First-principles data

| formula | space group | system | method | result |
|---|---|---|---|---|
| GaTaO4 | C2/m | - | MACE-MPA-0 (machine-learned potential) | GH 50.44 GPa; VRH-averaged elastic modulus E 136.6 GPa; ν (Hill average) 0.354; polycrystalline P-wave velocity 5.763 km s⁻¹; S-wave velocity of the polycrystalline material 2.738 km s⁻¹; Debye characteristic temperature from elastic data 390.6 K |
| LuO3Y | R3c | (11-20) slab, 11.4 Å slab | r2SCAN+D3(BJ) | surface energy per unit area 1.66 J/m2 |
| CoCu2Mo2Rh3 | C222 | - | r2SCAN meta-GGA | density of electronic states g(E) within roughly 0.4 eV on either side of the Fermi level 0.612 states/eV per atom; GH 104.1 GPa; VRH-averaged elastic modulus E 275.5 GPa; mixing energy relative to MoRh2Cu and MoCo2Cu in the I4/mmm structure 18.52 meV atom⁻¹; ν (Hill average) 0.324; polycrystalline P-wave velocity 6.072 km s⁻¹ |
| PdPt3S4 | P42/m | substitutional Se on the S site (Se_{S}), 1 of 16 replaced | B1WC | calculated largest gap near EF 1.170 eV; calculated E_gap (HOMO-LUMO) 1.170 eV |